Simulation summary

Crystal	Case	Functional	Remark	Result
a-SiO₂ (4.1 OH/nm²)	reaction O-H* + Si2H6 → O-SiH2(SiH3)* + H2 (first ligand exchange), calculated in a cell of 1.45 square nanometers	HSE06-D3(BJ)//r2SCAN+rVV10 with a ωB97M-V cluster correction	r2SCAN+rVV10 missed its lab check on barriers; one patch of a glass that a learned potential made	E(TS) − E(adsorbed reactants) 1.84 eV; E(TS) − E(separated reactants) 1.21 eV; ΔE‡_rev (adsorbed products → TS) 2.34 eV; overall energy barrier including desorption (largest rise from any state to a subsequent one) 1.84 eV
otherwise hydrogen-terminated Si(001) 2x1 surface	reaction SiH2CH3* + H* → SiH2* + CH4(g) (elimination from an adsorbed fragment; the group's CH3 leaves with the other site's H) at the two atoms of one dimer (Ge-SiH2CH3 and Ge-H), cell cross-section 2.36 nm² parallel to the surface	ωB97M-V//r2SCAN+rVV10 with a CCSD(T) cluster correction	not checked against measurements	energy barrier 2.78 eV
non-crystalline CaMgSi₂O₆	reaction Mg-O + H2O → Mg-OH + H-O of one molecule with one Mg-O bond, at one 2.01 Å bond picked as typical, with the attacked Mg bonded to 6 O, and the leaving O to 1 Si, 2 Mg and 1 Ca at angles of 100°, 110° and 126° to the bond	PBE0-D3(BJ) on r2SCAN+rVV10 geometries	barely checked against measurements; a learned potential made the glass; other bonds change too; probably about 0.2 eV too low, to judge by coupled cluster on molecules; the search is unsure in glasses with a metal; includes the molecule's move from another atom, where it may react more easily; the attacked bond doesn't fully break	barrier to reaction from the molecule's energetically most favourable state beside the bond 0.98 eV
bare Mo(110)	reaction C5H7O2* + H2 → Hacac + H* at a full inhibitor layer of acetylacetone (enol) (bound by Hacac → C5H7O2* + ½ H2; 3.3 per nm²), 1.54 nm² cell	rev-vdW-DF2//r2SCAN+rVV10	r2SCAN+rVV10 missed its lab check on layers' densities and losses	ETS − EIS, with the adsorbed state as initial state (IS) 0.78 eV; transition-state energy referenced to the reactants at infinite separation 0.72 eV; energy change of reaction from isolated reactants to adsorbed products 0.43 eV; reaction energy from the separated reactants to the separated products 1.06 eV; desorption energy E_des of the gas-phase product 0.63 eV
amorphous TiO2 with 4.1 OH per nm², carrying the product of O-H* + Ru(tmm)(CO)3 → O-Ru(CO)3(tmm·H)*	reaction Ru(CO)3(tmm·H)* + H2 → RuH(CO)3* + tmm·H2, 1.46 nm² cell	rev-vdW-DF2//r2SCAN+rVV10	not checked against measurements; one patch of a glass that a learned potential made	ETS − EIS, with the adsorbed state as initial state (IS) 1.30 eV; transition-state energy referenced to the reactants at infinite separation 1.25 eV; energy change of reaction from isolated reactants to adsorbed products -0.61 eV; reaction energy from the separated reactants to the separated products 0.90 eV; ΔE, separated reactants → separated products, annealed surface 0.34 eV; desorption energy E_des of the gas-phase product 1.51 eV
non-crystalline Si₃N₄ with 4.3 surface NH₂ and 4.3 surface NH per square nanometer	reaction C5H9O2* + H2O → tBuCOOH + OH* at a full inhibitor layer of pivalic acid (bound by tBuCOOH + NH2* → C5H9O2* + NH3; 3.4 per nm²), cell footprint 1.16 nm²	r2SCAN+rVV10	this method missed its lab check on layers' densities and losses; a higher saddle may lie on the way; its edge-sharing tetrahedra may be unusually reactive; one patch of a glass that a learned potential made; the slab has a lower form	ETS − EIS, with the adsorbed state as initial state (IS) 0.99 eV; transition-state energy referenced to the reactants at infinite separation 0.53 eV
hydroxylated (0001) surface of α-Al₂O₃ with a bridging OH density of 15.3 nm⁻²	reaction O-H* + AlMe3 → O-AlMe2* + CH4 (first ligand exchange), cell cross-section 1.37 nm² parallel to the surface	rev-vdW-DF2//r2SCAN+rVV10	r2SCAN+rVV10 missed its lab check on barriers	surface reaction barrier from the adsorbed reactant, E_act 0.83 eV; apparent barrier referenced to separated reactants -0.66 eV; ΔE‡_rev (adsorbed products) 1.89 eV
clean GaAs(110) surface	reaction Be (adatom) + Ga (top layer) → Be (top layer) + Ga (adatom) (an adatom's exchange into the top layer), cell cross-section 1.35 nm² parallel to the surface	HSE06-D3(BJ)//r2SCAN+rVV10	not checked against measurements	energy barrier 0.31 eV; reverse barrier height Eb,rev 1.16 eV